First-principles data

amorphous In-Ga-Zn-O (In:Ga:Zn = 3:1:2), O atom (bonded to 2 In and 1 Ga; 3.96 Å from the defect) at interstitial H (charge +1; as a hydroxyl; nearest metals Zn at 2.3 Å, Zn at 2.5 Å, Zn at 2.8 Å, Ga at 3.1 Å and Zn at 3.1 Å); r²SCAN (remark: such values missed their lab check; a learned potential made the glass); nuclear quadrupole coupling constant C_Q of ¹⁷O 4.75 MHz; quadrupole asymmetry parameter η 0.17